We ran DFT-PBEsol on SrCu2Al3 (space group P6/mmm) (remark: doubtful) and found that its electronic DOS in a window of about ±0.4 eV centered on the Fermi energy is 0.335 states/eV per atom. When Cs(Rb) in RbH3O2 (space group Cmc21, No. 36) (1 out of 6) is calculated with DFT-PBEsol, the energy of substitution is 0.1 eV. When Sn2ZrF8 (space group C2/m, No. 12) is calculated with r²SCAN+rVV10 (remark: doubtful: it includes the strain energy of another functional's geometry), the ΔH_f is -3.1 eV atom⁻¹. We ran MACE-MPA-0 (machine-learned potential) on In(Pd)[0] (next to 4 In and 8 Pd) in HfPd6In (space group P4/mmm, No. 123) (relative to the pure elements, supercell of 32 atoms) and found that its defect formation enthalpy ΔH_f is 0.4 eV.